Calculated properties

amorphous Ga-Zn-O with Ga:Zn = 2:1, O atom (bonded to 2 Ga and 1 Zn; 3.10 Å from the defect) at an O vacancy holding two H (charge +2; as one H on metal and a hydroxyl; the missing O was bonded to 3 Ga; nearest metals Ga at 1.6 Å, Ga at 2.0 Å, Ga at 2.7 Å, Ga at 3.4 Å and Ga at 3.4 Å)
functional: LAK on r2SCAN geometries
remark: such values missed their lab check; a learned potential made the glass; includes a lasting rearrangement of the glass
quadrupole coupling C_Q of ¹⁷O: 5.25 MHz

gas-phase dissociative electron attachment e⁻ + TiCl(OMe) → TiCl + OCH3⁻
functional: ωB97M-V//ωB97X-D3(BJ)
remark: not checked against measurements
thermochemical threshold energy at 0 K: 3.28 eV

amorphous phase of InGaZnO₄ (3 K/ps quench), Zn atom (bonded to 4 O; 3.82 Å from the defect) at interstitial H (charge -1; as H on metal; nearest metals In at 1.8 Å, Zn at 1.9 Å, Zn at 2.1 Å, Zn at 2.3 Å and In at 3.2 Å)
functional: r²SCAN
remark: such values missed their lab check; a learned potential made the glass; usually not the lowest form at this charge; includes a lasting rearrangement of the glass
quadrupole coupling C_Q of ⁶⁷Zn: -23.5 MHz
field-gradient asymmetry η: 0.81

Pbca-phase ZrO₂:Al (Al on 6.25% of cation sites) with compensating vacancies on 1.56% and further uncompensated vacancies on 3.12% of O sites, stress-free, one quasi-random Zr30Al2O61 cell
functional: r2SCAN+rVV10
remark: some Bader basins have no nucleus
mean Bader charge of Al: 2.59 e
mean Bader charge of Zr: 2.61 e
mean Bader charge of O: -1.36 e